DFT results

- SrSc2ZrO6 (No. 164): r²SCAN (remark: doubtful) orientationally averaged effective hole mass (harmonic average) 1.946 m_0
- Li2TlAlSe2S2 (No. 5): r²SCAN orientationally averaged effective hole mass (harmonic average) 1.350 m_0
- GaAl2BAs4 (No. 38): LDA orientationally averaged effective hole mass (harmonic average) 0.181 m_0
- Sr2Ca2Mg2Sb2AsP (No. 8): GGA-PBEsol orientationally averaged effective hole mass (harmonic average) 0.281 m_0, G_Hill 26.14 GPa, Young's modulus (Voigt–Reuss–Hill average) 64.50 GPa, highest Γ-point phonon frequency of the simulation cell 293.5 1/cm, excess enthalpy over a mechanical mixture of Cm Sr2Ca2Mg2AsP3 and Cm Sr2Ca2Mg2Sb3As 19.41 meV per atom, isotropic Poisson ratio (VRH) 0.234
- MgHgSiGeAs4 (No. 82): GGA-PBEsol (remark: doubtful: the gap is so narrow that the bands may be inverted) orientationally averaged effective hole mass (harmonic average) 0.072 m_0
- CaIn2Te4 (No. 87): WC orientationally averaged effective hole mass (harmonic average) 0.315 m_0
- KLi2Sb (No. 59): GGA-PBEsol orientationally averaged effective hole mass (harmonic average) 0.342 m_0, G_Hill 11.71 GPa, Young's modulus (Voigt–Reuss–Hill average) 28.74 GPa, isotropic Poisson ratio (VRH) 0.227, polycrystalline longitudinal sound velocity 3.502 km/s
- Pb3MgSeTe3 (No. 38): GGA-PBEsol orientationally averaged effective hole mass (harmonic average) 0.102 m_0, G_Hill 20.74 GPa, Young's modulus (Voigt–Reuss–Hill average) 52.70 GPa, isotropic Poisson ratio (VRH) 0.271, polycrystalline longitudinal sound velocity 2.968 km/s
- InGaAlSb3 (No. 8): GGA-PBEsol (remark: doubtful: the gap is so narrow that the bands may be inverted) orientationally averaged effective hole mass (harmonic average) 0.056 m_0
- Pb3S2Se (No. 63): optB88-vdW orientationally averaged effective hole mass (harmonic average) 0.124 m_0
- Al2GeSe (No. 122): GGA-PBEsol orientationally averaged effective hole mass (harmonic average) 0.522 m_0, G_Hill 30.83 GPa, Young's modulus (Voigt–Reuss–Hill average) 78.99 GPa, elastic stiffness constant C11 85.71 GPa, elastic stiffness constant C12 48.73 GPa
- Mg2Al2Se3Te2 (P-3m1): rVV10 (remark: doubtful: two programs disagree under rVV10) orientationally averaged effective hole mass (harmonic average) 1.300 m_0
- Mg4ZnCdAs4 (Cm): GGA-PBEsol orientationally averaged effective hole mass (harmonic average) 0.362 m_0, G_Hill 20.36 GPa, Young's modulus (Voigt–Reuss–Hill average) 54.26 GPa, isotropic Poisson ratio (VRH) 0.333, polycrystalline longitudinal sound velocity 4.169 km/s
- LaLuSi2O7 (C2): r²SCAN (remark: doubtful) orientationally averaged effective hole mass (harmonic average) 1.947 m_0
- Cs2Al2Sb2S (No. 12): TM orientationally averaged effective hole mass (harmonic average) 0.417 m_0
- Sr4Li3AgAs4 (No. 44): MS1 orientationally averaged effective hole mass (harmonic average) 0.261 m_0
- PbCdSSe (No. 12): LDA orientationally averaged effective hole mass (harmonic average) 0.420 m_0
- LaLuCu2O2Se2 (No. 99): GGA-PBEsol orientationally averaged effective hole mass (harmonic average) 0.490 m_0, G_Hill 31.93 GPa, Young's modulus (Voigt–Reuss–Hill average) 85.63 GPa, elastic stiffness constant C11 182.5 GPa, elastic stiffness constant C12 54.26 GPa
- ordered In0.5Ga0.5I3 (No. 5): optB86b-vdW orientationally averaged effective hole mass (harmonic average) 1.081 m_0
- LiNbIrTl (No. 216): GGA-PBEsol orientationally averaged effective hole mass (harmonic average) 0.264 m_0, G_Hill 58.57 GPa, Young's modulus (Voigt–Reuss–Hill average) 157.2 GPa, elastic stiffness constant C11 212.8 GPa, elastic stiffness constant C12 142.8 GPa
- RbCdAsF6 (No. 149): r²SCAN+D3(BJ)-ATM (remark: doubtful) orientationally averaged effective hole mass (harmonic average) 6.360 m_0
- NaLaSeS (No. 12): LDA orientationally averaged effective hole mass (harmonic average) 0.723 m_0, excess enthalpy over a mechanical mixture of R-3m NaLaSe2 and R-3m NaLaS2 4.682 meV per atom
- BeAg2SnTeSe3 (P1): r²SCAN orientationally averaged effective hole mass (harmonic average) 0.246 m_0, highest Γ-point phonon frequency of the simulation cell 456.6 1/cm, excess enthalpy over a mechanical mixture of I-4 BeAg2SnSe4 and I-4 BeAg2SnTe4 7.991 meV per atom
- Li3Lu2ScS6 (No. 162): r²SCAN orientationally averaged effective hole mass (harmonic average) 0.512 m_0